Computed values

[r²SCAN+rVV10] Na2Th2Ir5Si5 (space group P4/nmm): calculated density = 10.08 g/cm³, ΔE vs. competing phases = 13 meV/atom, cohesive energy per atom = 6.43 eV/atom, total DOS at the Fermi energy = 0.41 per eV per atom
[HSE06] weberite-type Y3TaO7 (space group C2221): calculated band gap E_g = 5.2 eV
[r2SCAN] Hf4Ti3In2PbB6N2 (space group P3m1): net magnetization = 0.0 Bohr magnetons per atom
[r²SCAN, against HSE06's band edges] Sr2HfGeO6 (space group I4/m), interstitial Cu: donor ionization energy ΔE_D from the conduction band edge = 1.72 eV, acceptor energy level E_A measured from the top of the valence band = 4.67 eV, deepest defect transition level, from the nearer of the VBM and CBM = 2.27 eV